| formula | symmetry | case | method | remark | formation energy relative to that of Ru's most stable site (extreme Ni-rich limit, where a native defect costs no energy) [eV] | formation energy relative to that of Ru's most stable site (extreme Al-rich limit, where a native defect costs no energy) [eV] | formation energy relative to that of Ru's most stable site (chemical potentials midway between their two extremes) [eV] |
|---|---|---|---|---|---|---|---|
| nickel monoaluminide | Pm-3m | Ni-site Ru | r2SCAN meta-GGA | not checked against measurements | 0.00 | 0.00 | 0.00 |